- indium aluminum oxide (InAlO₃) (R3, no. 146), neutral vacant In site (VIn) (3-fold site), 40-atom simulation cell, with respect to the elemental phases: PBEsol formation energy 7.29 eV
- magnesium zinc oxide (Mg₃ZnO₄) (P4̄3m, no. 215): r2SCAN unit-cell edge length a 4.556 Å
- V₂WFe₄Ga intermetallic (Pmmm, no. 47): PET-OMat-S (machine-learned potential) Hill-averaged shear modulus GH 62.37 GPa, isotropic Young's modulus in the Voigt–Reuss–Hill (VRH) scheme 169.1 GPa, highest Γ-point phonon frequency of the simulation cell 277.5 cm⁻¹, Poisson's ratio (Voigt–Reuss–Hill average) 0.355, longitudinal sound velocity vl (polycrystalline) 5.349 km/s, polycrystalline shear wave velocity 2.533 km/s
- Co₅CuGa₄ intermetallic (P4/mmm, no. 123), (110) surface plane, thickness t = 8.0 Å: HSEsol magnetic moment per atom 0.83 μB/atom